With DFT-LDA, we obtain for boron-doped wurtzite AlN, 25% of cation sites, column-ordered along the c direction (stress-free, Al36B12N48 cell) (remark: not checked against measurements) a lattice constant a of 2.963 Å and a c of 4.722 Å. With r2SCAN+rVV10, we obtain for polar orthorhombic (Pca21) ZrO2 with Mg on 3.12% of the cation sites and Nb on 6.25% of the cation sites (stress-free, one quasi-random Zr29Nb2MgO64 cell) (remark: not checked against measurements) a lattice constant a of 5.262 Å, a unit-cell dimension along the b axis of 5.044 Å and a c of 5.072 Å. Calculations on zinc blende GaN with Mg on 4.17% of the cation sites and Si on 4.17% of the cation sites (stress-free, one quasi-random Ga44Mg2Si2N48 cell) with DFT-LDA (remark: not checked against measurements) yield a lattice constant a of 4.451 Å. Calculations on wurtzite AlN with Y on 16.7% of the cation sites ((0001) film at -2% biaxial strain, one quasi-random Al40Y8N48 cell) with GGA-PBEsol (remark: not checked against measurements) yield a lattice constant a of 3.166 Å and a c of 5.159 Å. With DFT-LDA, we obtain for rock-salt GaN with 12.5% Zr substitution and 4.17% compensating cation vacancies (both per cation site) (stress-free, one quasi-random Ga40Zr6N48 cell) (remark: not checked against measurements) a lattice constant a of 4.250 Å. With r2SCAN meta-GGA, we obtain for wurtzite-structure AlN with an overall cation-site Y fraction of 8.33% and the dopants placed only in every other basal plane (stress-free, Al44Y4N48 cell) (remark: not checked against measurements) a lattice constant a of 3.168 Å and a c of 5.035 Å. With DFT-LDA, we obtain for the Ruddlesden-Popper phase Sr3Zr2O7 ((001) film at -2% biaxial strain, space group Cmc21, the ideal Ruddlesden-Popper cell's axes a ≤ b) (remark: not checked against measurements) an a of 3.986 Å, a length of lattice vector b of 3.986 Å, a lattice constant c of 21.028 Å, a formula-unit volume of 167.08 Å³ and a ⟨B–X–B⟩ angle (B = octahedral cation, X = bridging anion) of 154.0 degrees. Calculations on wurtzite-structure AlN with 6.25% cation-site occupancy by zirconium and 2.08% charge-compensating metal-site vacancies ((0001) film at +1% biaxial strain, one quasi-random Al44Zr3N48 cell) with r2SCAN meta-GGA (remark: not checked against measurements) yield a lattice constant a of 3.184 Å and a c of 4.930 Å.